Calculations on hexagonal lithium zinc antimonide with PBEsol yield a computed bandgap of 0.36 eV.

With HSE06, we obtain for palmierite-type Ba₃Nb₂O₈ (-1.6% (0001) biaxial strain) a computed bandgap of 6.18 eV.

Calculations on CuSiO3 (Pmma) (-0.5% biaxial strain in the (001) plane) with r²SCAN+D3(BJ) (remark: not the ground state) yield a longest O bond length in the first coordination shell of 1.658 Å and a lattice strain perpendicular to the (001) planes of 0.639 %.

Calculations on Zn3CdSeS2Te (Cm) with r²SCAN+D3(BJ)-ATM yield an enthalpy of mixing ΔH_mix from the Cm end members Zn₄SeS₂Te and Cd₄SeS₂Te of -15.97 meV per atom.

With PET-OMat-S (machine-learned potential), we obtain for La2AgAuIn2Ga4 (C2) (-1.6% biaxial strain in the (001) plane) an E(ε) − E(0) of 4.613 meV per atom and an average of the two in-plane principal stresses (tension taken as positive) of -2.038 GPa.

Calculations on Ta₃HfV₂C₆ (P4mm, #99) with OFR2 yield a cell volume per atom of 10.7 Å³/atom.

Calculations on NbAgCu4 (F-43m) (on the lattice of NbRuCu4) with PBEsol yield an average DOS within approximately ±0.2 eV of the Fermi level of 0.431 states/eV per atom.

Calculations on Ca3SnF2 (Cmcm) (+0.8% biaxial strain in the (001) plane) with PBEsol (remark: doubtful) yield a mean electronic dielectric constant ε∞ of 10.83 and a static refractive index n(0) averaged over directions of 3.291.

Calculations on β-PbO2 (P42/mnm) (-0.75% uniaxial strain along [100]) with HSE06 yield a computed lowest direct band-gap energy E_dir of 0.481 eV, an E(ε) − E(0) of 0.160 meV per atom and a uniaxial stress (tension positive) of -0.509 GPa.

With PBEsol, we obtain for CuAuGaBO₄ (I4̄, #82) an average DOS within approximately ±0.2 eV of the Fermi level of 0.633 states/eV per atom.

Calculations on MgZn₄Se₅ (I4̄, #82) with mTASK yield an electron effective mass m* of 0.20 m_0.

Calculations on Zn₈SO₇ (P3m1, #156) with r2SCAN yield a lattice thermal conductivity at 300 K, averaged over x, y and z of 19.75 W m⁻¹ K⁻¹, a lattice contribution to the thermal conductivity normal to the c axis at 300 K of 19.53 W m⁻¹ K⁻¹, a lattice contribution to the c-axis thermal conductivity at 300 K of 20.19 W m⁻¹ K⁻¹ and a direction-averaged lattice contribution to the thermal conductivity at 300 K with every element isotopically pure of 20.81 W m⁻¹ K⁻¹.